First-principles data

| crystal | space group | system | theory | remark | result |
|---|---|---|---|---|---|
| Hg3STe2 | C2, no. 5 | - | SCAN | - | calculated largest gap near EF 1.075 eV; calculated occupied-unoccupied gap 1.075 eV |
| RhAuGa3 | C2/m | - | HSE06 | - | average DOS within approximately ±0.2 eV of the Fermi level 0.270 states/eV per atom |
| YLaAsSb | R3m, no. 160 | neutral Sb antisite on the As site, 28-atom cell | r²SCAN | - | mean radial displacement of the defect's first coordination shell (positive outward) 0.093 Å; largest atomic shift in the host crystal 0.106 Å |
| MnMg2I6 | P-31m, no. 162 | - | r2SCAN+rVV10 | doubtful | electron effective mass 1.36 m_e |
| Ga3Pt4La2Si | C222, no. 21 | Ge replacing Ga (5-fold site), 1 in 9 | r²SCAN | - | lattice parameter along the a axis 5.952 Å; b 6.352 Å; unit cell dimension c 10.16 Å; mean distance between the dopant and its 5 nearest neighbours 2.531 Å; change in average atomic volume -0.161 % |
| PbO | I4/m | neutral O vacancy, 24-atom cell, Pb-rich | r2SCAN+rVV10 | - | formation energy E_f 1.03 eV |
| La6GeSe5 | C2/m, no. 12 | - | HSE12s | - | average DOS within approximately ±0.4 eV of the Fermi level 0.391 states/eV per atom |
| BiVO3 (100) surface | Pnma, no. 62 | 11.2 Å film | HSE12 | - | calculated bandgap energy 2.70 eV |